Calculated properties

When CaGe2 in P-3m1 is calculated with DFT-PBEsol, the Debye temperature from elastic wave velocities is 294.9 K.

We ran HSE06@PBE on AlIn3O6 in R3 ((0001) biaxial strain, ε = -1.6%) and found that its calculated minimum direct band gap is 3.274 eV.

Measurements on TiS2 (P-3m1) find a density of 3.22 g/cm³ (293 K). When TiS2 in Pa-3 is calculated with DFT-PBEsol, the D_calc is 3.570 g/cc, the mean NN distance is 2.434 Å, the lattice constant a is 5.929 Å and the Ti-site bond length averaged over the 6 nearest neighbours is 2.434 Å.

When Cd4SSeTe2 in Pm is calculated with DFT (LDA) (remark: doubtful: it includes the strain energy of another functional's geometry), the enthalpy of formation is -0.32 eV/atom.